First-principles data

formula & space group & system & method & remark & result \\
\hline
GaIn$_{3}$N$_{4}$ & P3m1 & -2% biaxial strain in the (0001) plane & GFN1-xTB (tight binding) & - & strain energy per atom 6.144 meV/atom; mean biaxial stress (tension positive) -3.017 GPa \\
In4Al3P3As4 & R3m & -0.5% biaxial strain in the (0001) plane & PBEsol & - & perpendicular strain ε$_{⊥}$ along the (0001) normal 0.290 % \\
Ga$_{2}$NbTi & Pmmm & -1.5% biaxial strain in the (001) plane & SevenNet-l3i5 (machine-learned potential) & - & average volume per atom 16.0 Å3/atom \\
CsCl-type lithium auride & Pm$\bar{3}$m & - & WC & doubtful & mean Fermi speed 8.716 10⁵ m/s \\